Simulation summary

gas-phase DEA channel Fe(C2H4)(CO)3 + e⁻ → Fe(CO)3⁻ + C2H4 | ωB97M-V//ωB97X-D3(BJ) (remark: not checked against measurements; a ground state's spin is unsure) | thermochemical threshold at 0 K -0.24 eV
gas-phase dissociative ionization e⁻ + Ni(CO)3(SMe2) → Ni(CO)2(SMe2) + CO⁺ + 2 e⁻ | ωB97M-V//ωB97X-D3(BJ) (remark: not checked against measurements) | thermochemical threshold at 0 K 15.16 eV
the gas-phase dissociative ionization e⁻ + GeH3(vinyl) → GeH2(vinyl)⁺ + H + 2 e⁻ | ωB97M-V//ωB97X-D3(BJ) (remark: not checked against measurements) | thermochemical threshold at 0 K 10.57 eV
the gas-phase ion-pair formation e⁻ + HSO2 → SO2⁺ + H⁻ + e⁻ | r2SCAN-D4//ωB97X-D3(BJ) (remark: not checked against measurements) | thermochemical threshold at 0 K 12.35 eV